phonons alone in r2SCAN, at 300 K gives YPd5Be2 (I4/mmm) a mean free path of electrons at 300 K in r2SCAN of 14.3 nm.
phonons alone in r2SCAN, at 300 K gives Sc2AsCl2 (P-3m1) a mean free path of electrons at 300 K in r2SCAN of 8.2 nm.
phonons alone in r2SCAN, at 300 K gives RhPdBe2 (Fm-3m) a mean free path of electrons at 300 K in r2SCAN of 29.2 nm.
phonons alone in r2SCAN, at 300 K gives Sc3SnC (Pm-3m) a mean free path of electrons at 300 K in r2SCAN of 8.0 nm.
phonons alone in r2SCAN, at 300 K gives KPdPb (P21/m) a mean free path of electrons at 300 K in r2SCAN of 6.3 nm.
phonons alone in r2SCAN, at 300 K gives VMoP2 (P-6m2) a mean free path of electrons at 300 K in r2SCAN of 6.5 nm.
phonons alone in r2SCAN, at 300 K gives BaPdAs (P63/mmc) a mean free path of electrons at 300 K in r2SCAN of 5.8 nm.
phonons alone in r2SCAN, at 300 K predicts that LuCuZnIn (F-43m) has a mean free path of electrons at 300 K in r2SCAN of 13.2 nm.
phonons alone in r2SCAN, at 300 K predicts that sodium auride (P63/mmc) has a mean free path of electrons at 300 K in r2SCAN of 15.8 nm.
phonons alone in r2SCAN, at 300 K predicts that LaPdSn (P-62m) has a mean free path of electrons at 300 K in r2SCAN of 11.8 nm.
phonons alone in r2SCAN, at 300 K predicts that BaIrSn3 (I4mm) has a mean free path of electrons at 300 K in r2SCAN of 10.6 nm.
phonons alone in r2SCAN, at 300 K predicts that LaI2 (I4/mmm) has a mean free path of electrons at 300 K in r2SCAN of 6.4 nm.
phonons alone in r2SCAN, at 300 K predicts that Mg2PdPt4Zn3 (Pmmm) has a mean free path of electrons at 300 K in r2SCAN of 35.6 nm.
phonons alone in r2SCAN, at 300 K predicts that Pd3In (Pm-3m) has a mean free path of electrons at 300 K in r2SCAN of 13.0 nm.
phonons alone in r2SCAN, at 300 K gives CsRh2As2 (I4/mmm) a mean free path of electrons at 300 K in r2SCAN of 12.3 nm.
phonons alone in r2SCAN, at 300 K gives ZrIn (P4/mmm) a mean free path of electrons at 300 K in r2SCAN of 8.8 nm.